First-principles data

[r²SCAN] Cu10Co4MnSn5S20 (No. 82): V/N = 19.6 Å³ per atom
[r2SCAN+U] Nb3W(PO4)6 (No. 146): V/N = 14.3 Å³ per atom